DFT results

r2SCAN+rVV10 predicts that monoclinic LiSO3F in C2/m, monoclinic has an energy of exfoliation of 15.0 meV/Å^2.

r2SCAN+rVV10 predicts that hexagonal RhSeCl in P63mc, hexagonal has an energy of exfoliation of 19.5 meV/Å^2.

r2SCAN+rVV10 gives trigonal YGaI in P-3m1, trigonal an energy of exfoliation of 14.6 meV/Å^2.

r2SCAN+rVV10 predicts that hexagonal Ge2Sb2Te5 in P-3m1, trigonal has an energy of exfoliation of 18.8 meV/Å^2.

r2SCAN+rVV10 gives tetragonal BaPbF4 in P4/nmm, tetragonal an energy of exfoliation of 20.4 meV/Å^2.

r2SCAN+rVV10 predicts that orthorhombic RhC4N3 in Fmmm, orthorhombic has an energy of exfoliation of 17.8 meV/Å^2.

optB86b-vdW predicts that monoclinic ZrBr3 in C2/m, monoclinic has an energy of exfoliation of 16.6 meV/Å^2.

r2SCAN+rVV10 gives orthorhombic AlOCl in Pmmn, orthorhombic an energy of exfoliation of 14.7 meV/Å^2.

r2SCAN+rVV10 predicts that PbFCl-type CaBrF has an energy of exfoliation of 16.5 meV/Å^2.

r2SCAN+rVV10 predicts that monoclinic NbS2Br2 in C2/m, monoclinic has an energy of exfoliation of 14.4 meV/Å^2.

vdW-DF3-opt2 predicts that monoclinic NbOBr2Cl in C2, monoclinic has an energy of exfoliation of 10.2 meV/Å^2.

r2SCAN+rVV10 gives YAuCl6 in C2 an energy of exfoliation of 11.2 meV/Å^2.